tetragonal HfRu₃Al₂ (P4/mmm) by r2SCAN => CIE L* 69, CIELAB a* 1, color parameter b* -4, chroma in the CIE L*a*b* colour space 4
BaEuCd4 (P6/mmm) by r2SCAN => mean Bader charge on barium atoms 1.23 e, mean Bader charge on europium atoms 1.19 e, mean Bader charge on cadmium atoms -0.60 e
monoclinic SrAu₆Ge₂ (C2/m) by r2SCAN => hyperbolic spectral bandwidth Δ(ħω) 0.00 eV, mean interband ε″ (800–2500 nm) 38
monoclinic AgSn₄Se₆ (Cm) by r²SCAN+rVV10 => dNN(Sn–Se) 2.60 Å, dNN(Ag–Se) 2.75 Å, dNN(Ag–Sn) 2.75 Å
TlCu6O8Br (Fm-3m) by r2SCAN => total spin magnetization with SOC 1.98 μB per formula unit
RhGe13Si17P (P1) by r2SCAN => N(EF) 0.023 per eV per atom
tetragonal CuAuGa₂Te₄ (I-4) by r²SCAN+rVV10 => elastic stiffness constant C11 78.3 GPa, elastic stiffness constant C12 47.1 GPa, elastic stiffness constant C13 47.3 GPa, elastic stiffness constant C33 76.6 GPa, elastic stiffness constant C44 32.5 GPa, elastic stiffness constant C66 33.6 GPa
orthorhombic BiSeCl (bismuth selenochloride) (Pnma) by r²SCAN+rVV10 => energy above hull (E_hull) 0.0 meV/atom, cohesion energy 3.01 eV atom⁻¹, mass per unit volume 6.74 g/cm³, formation energy per atom including spin-orbit coupling -0.723 eV atom⁻¹
trigonal Rb₃Lu(AsO₄)₂ (P-3m1) by HSE06 => calculated smallest valence-to-conduction band separation at the same k-point 5.82 eV, calculated band gap with SOC 5.62 eV
trigonal CaScNpO₆ (P-31c) by HSE06 => calculated Eg 3.07 eV
monoclinic Ca₂Mg₃Au₂ (C2/m) by r2SCAN => real relative permittivity (n² − k²) at 633 nm -14, imaginary part of the dielectric function at 633 nm 12
rhombohedral Rh₄PdPt₂ (R-3m) by r2SCAN => plasma frequency 7.23 eV, rms electron group velocity at EF 4.49 ×10⁵ m/s, figure of merit ρ0λ 4.65 ×10⁻¹⁶ Ω m², plasma frequency along the direction where it is lowest 6.40 eV, highest plasma frequency ωp in any direction 7.61 eV, resistivity–mean free path product along the best axis 4.13 ×10⁻¹⁶ Ω m²